When a Zn atom (neighbours O at 1.90, 1.91, 1.92 and 2.33 Å; nearest metal Zn at 2.76 Å; 2.14 Å from the defect) at an O vacancy (charge +2; the missing O was bonded to 1 Ga and 3 Zn; nearest metals Zn at 2.0 Å, Zn at 2.1 Å, Zn at 2.1 Å, Ga at 2.5 Å and Zn at 3.2 Å) in In-Ga-Zn oxide (amorphous, 1:3:6 metal atomic ratio) is calculated with r2SCAN ΔSCF (remark: not checked against measurements; a learned potential made the glass; without the cell's charged background, about 0.2 eV higher per unit of positive charge), the ΔBE(Zn 2p) relative to the Zn mean in the defect-free film is 0.10 eV.

We ran DD-PBE0 on HSE06 geometries on the hydrogen–tantalum complex (H_i–Ta_Hf) in polar orthorhombic HfO2 (space group #29) (charge -1, spin 1/2, about C1 symmetry, nucleus: O with 3 Hf at 2.08 to 2.45 Å, 1 H at 2.09 Å and 1 Ta at 2.20 Å, 2.2 Å from the atom with the most spin) (remark: the electron may be partly the host's own) and found that its isotropic ¹⁷O hyperfine constant A_iso is 0.23 MHz, its axial component of the ¹⁷O hyperfine tensor, (A∥ − A_iso)/2 is -4.32 MHz, its CQ(¹⁷O) is -1.58 MHz and its site spin magnetisation (Voronoi-cell integration) is 0.040 electrons.